Computed values

RPBE ΔSCF on r2SCAN+rVV10 geometries run on H-covered Ru(0001) (θ = 1 ML, fcc sites), surface Ru atom (bonded to 3 H and 9 Ru; level with the surface's top heavy atom; one of 16 alike) finished: binding energy E_b of the ruthenium 3d5/2 level with respect to the Fermi energy after calibration to one experimental line = 279.79 eV, binding energy offset of the ruthenium 3d5/2 photoemission peak from the substrate's own peak = -0.21 eV